Simulation summary

Compound, Case, Functional, Remark, Result
Be-substituted rocksalt ZnO (1 Be_Zn per 16-f.u. cell), "stress-free, space group R3m", r2SCAN+rVV10, not checked against measurements, mean bond distance around Zn 2.123 Å; shortest Zn–ligand distance 2.040 Å; effective number of nearest neighbors around Zn 5.9; greatest distance of any Zn atom from its ideal site 0.12 Å; mean bond distance around Be 1.615 Å; shortest Be–ligand distance 1.615 Å
tetragonal (P42/nmc) Hf0.5Zr0.5O2 with Zn on 3.12% of the cation sites and compensating vacancies on 1.56% of the O sites, "clamped to the polar phase's (001) plane at 0% biaxial strain, in its own lowest orientation, one quasi-random Zr16Hf15ZnO63 cell", r2SCAN+rVV10, -, mean bond length around Zn 1.962 Å